Simulation summary

Formula & System & Theory & Remark & Result \\
\hline
ferroelectric orthorhombic phase of HfO2 with 6.25% Ce on cation sites, the dopants filling neighbouring cation layers perpendicular to [010] one after another & uniform switching with interconversion of polar and spacer layers, Hf30Ce2O64 supercell, no external stress & HSE06 on r2SCAN+rVV10 geometries & another path to the same state is lower & computed band gap (at the transition state) 4.3 eV \\
O vacancy in a sandwich of monoclinic HfO2(001) between Ti3AlC(001) electrodes & in m-HfO2, 7.5 Å from the outermost atomic plane of the electrode at interface 2, coordinated by 3 Hf, 7.5×10¹³ cm⁻² & LAK & one site in one model; far spins add noise; not checked against measurements & formation energy at the electrode's Fermi level (against O2 molecules) 6.77 eV; scavenging energy to move this site's O into the electrode (negative if favourable) (between the electrode's inner atoms) 2.93 eV; scavenging energy to move this site's O into the electrode (negative if favourable) (in a vacancy of C that the electrode already has) 1.61 eV; energy to move this site's O to the nearer interface (negative if favourable) 1.53 eV \\